Simulation summary

When tin lead chloride (SnPbCl4) (#2) is calculated with r2SCAN, the calculated Eg (direct) is 3.430 eV.
When vanadium platinum oxide (VPtO4) (#109) is calculated with PBEsol (remark: not the ground state), the calculated energy band gap is 0.00 eV.
We ran PET-OMAD-S (machine-learned potential) on Ca2Nb2O7 (calcium pyroniobate) (#12) and found that its polycrystalline shear modulus in the Voigt-Reuss-Hill approximation is 30.13 GPa, its aggregate Young's modulus Y (VRH) is 81.38 GPa, its ν (Hill average) is 0.351, its speed of sound (longitudinal, polycrystalline) is 6.031 km/s, its S-wave velocity of the polycrystalline material is 2.892 km/s and its Debye temperature from elastic constants is 385.5 K.
We ran HSE06+D3(BJ) on AgSbS2 (silver antimony sulfide) (#62) and found that its bulk elastic modulus is 47 GPa.
We ran TPSSh on Cd2Mg4Se5Te (#1) (-1% uniaxial strain along [001]) and found that its calculated energy band gap is 2.57 eV.
We ran AM05 on Mn3Si (trimanganese silicide) (#223) and found that its formation energy is -0.38 eV per atom. Measurements on Mn3Si (Fm-3m) find a formation enthalpy of -103 kJ/mol (298 K).
We ran r2SCAN on the Ta-Al-W compound Ta4AlW5 (#123) and found that its lowest optical-branch frequency at the BZ center (negative for an imaginary mode) is 45.60 1/cm.
We ran r2SCAN on CdZn3Se2Te2 (Cm) (+2.4% biaxial strain in the (001) plane) and found that its strain energy is 7.311 meV per atom and its average of the two in-plane principal stresses (tension taken as positive) is 1.759 GPa.
When Al3O7P (#160) is calculated with r2SCAN+rVV10, the average electron effective mass is 0.43 m₀.
We ran LDA on TiPdSi (P-6m2) (on the lattice of ScPdSi) and found that its N(E) within ~0.4 eV of EF is 0.690 states/eV per atom.
We ran r2SCAN on the Y-Zn-Al compound Y2ZnAl (#123) and found that its cell length a is 3.559 Å, its lattice parameter c is 7.274 Å, its mass density is 4.870 g/cm^3 and its mean NN distance is 3.093 Å.
When CsRbLi4Cl6 (C2/m) is calculated with PBEsol, the bulk elastic modulus is 24 GPa.
We ran r2SCAN on TaMoRuPt (Pmmm) and found that its electron-phonon coupling constant λ is 0.550 and its electron mean free path λ (300 K) is 6.615 nm.
When molybdenum iron silicide (MoFe3Si2) (#123) (+1.6% uniaxial strain along [001]) is calculated with SCAN, the calculated energy band gap is 0.00 eV.
When lead mercury sulfide (PbHgS2) (#156) (on the lattice of CdHgS2) is calculated with r2SCAN, the lowest optical-branch frequency at the BZ center (negative for an imaginary mode) is -47.40 1/cm.
When CaIrMnSi2 (I-4m2) is calculated with vdW-DF-cx, the average volume per atom is 16.3 A^3/atom.
When Cs2Rb2AuI2Cl (P2/m) is calculated with AM05 (remark: doubtful: it includes the strain energy of another functional's geometry), the alloy formation enthalpy from the P2/m parent compounds Rb4AuI2Cl and Cs4AuI2Cl is 6.822 meV per atom.
When platinum aluminum germanide (PtAl4Ge) (#123) is calculated with optB88-vdW, the N(E) within ~0.2 eV of EF is 0.247 states/eV per atom.
We ran r2SCAN on In4AlAs5 (Imm2) and found that its formation energy is -0.44 eV per atom.
When cesium mercury gallium selenide (CsHg2GaSe4) (#23) is calculated with TM, the calculated Eg (direct) is 1.417 eV.
We ran PET-MAD-S 1.6 (machine-learned potential) on CN3Zr4 (#166) and found that its average volume per atom is 12.4 A^3/atom.
When Hf2MoTiN2 (Amm2) is calculated with r2SCAN, the N(E) within ~0.2 eV of EF is 0.482 states/eV per atom, the ħω_p (directional average) is 3.499 eV and the ρ0λ averaged over transport directions is 15.80 10⁻¹⁶ Ω m².
When TaNb2S2Se4 (P3m1) is calculated with LDA, the calculated energy band gap is 0.00 eV.
When the Zr-Ti-Zn compound ZrTiZn (#107) is calculated with N12, the formation energy is -0.12 eV per atom.
We ran MS0 on iron nickel phosphide (FeNiP) (#189) (+1.8% shear strain between [11-20] and [0001]) and found that its N(E) within ~0.2 eV of EF is 0.397 states/eV per atom, its spin polarization near EF is 13.79 % and its maximum spin magnetic moment on a single atom is 1.868 μB.
When the V-Pb compound V3Pb (#223) (on the lattice of V3Pt) is calculated with HSE06 (remark: without LO-TO splitting), the maximum zone-center phonon frequency (no LO-TO splitting) is 317 1/cm.
We ran HSE06 on FO4Rb3Se (#215) and found that its calculated Eg (direct) is 5.979 eV.
When F2NbS2 (#2) (at 1 GPa) is calculated with SevenNet-l3i5+D3(BJ) (machine-learned potential), the lowest optical-branch frequency at the BZ center (negative for an imaginary mode) is 123.2 1/cm.
When lutetium chromium gold carbide (Lu2CrAuC) (#123) (at 4 GPa) is calculated with PBEsol, the net magnetization is 0.43 μB per atom.
When copper mercury lead telluride (Cu2HgPbTe4) (#121) is calculated with LDA, the average volume per atom is 29.7 A^3/atom.
We ran LDA on ordered Ca0.5Sr0.5F (#166) (remark: without LO-TO splitting) and found that its maximum zone-center phonon frequency (no LO-TO splitting) is 319 1/cm.
When AsIn3Te4Zn (#1) is calculated with r2SCAN, the lowest optical-branch frequency at the BZ center (negative for an imaginary mode) is 54.73 1/cm.